First-principles data

Task: estimate the HSE06 (partly with r2SCAN force constants) + T-matrix and Boltzmann transport result for C-site Na in 4H-SiC (4H, hexagonal C site, q=+2, 1 unpaired e⁻, Na in a vacancy–interstitial-like position, 1·10²⁰ defects per cm³, free-carrier scattering neglected, orientation average) (remark: the same calculation in r2SCAN missed its lab check on dopants that give free carriers; the defect's scattering is probably a little low; leaves out scattering by the defect's spin or reorientation; may not be converged in the phonon mesh; from a small supercell, whose images affect the defect strongly; rough, as a distortion around the defect is nearly unstable).
Answer: lattice thermal conductivity at 300 K (with only the defect's force-constant change) 143 W/(m K)